Computed values

Calculations on cubic CaO(100) on an orthorhombic Pb3O4(100) substrate with r2SCAN+rVV10 yield an interfacial work of separation of 0.692 J m-2, a shortest interfacial contact distance of 2.40 Å and an interface dipole potential step ΔV of -0.623 eV.
Calculations on fcc Ni(111) on a foordite SnNb2O6(001) substrate with r2SCAN+rVV10 (remark: this method failed a lab check: work of separation) yield an interfacial work of separation of 1.44 J m-2.
Calculations on I-42d AgAlTe2(101) on P42/mnm SnO2(110) with r2SCAN+rVV10 yield an interfacial work of separation of 1.31 J m-2, a shortest interfacial contact distance of 1.84 Å and an interface dipole potential step ΔV of -0.308 eV.
With r2SCAN+rVV10, we obtain for rhombohedral ZnTiO3(0001) on a hexagonal Al5C3N(0001) substrate an interfacial work of separation of 1.11 J m-2, a shortest interfacial contact distance of 1.98 Å and an interface dipole potential step ΔV of 0.274 eV.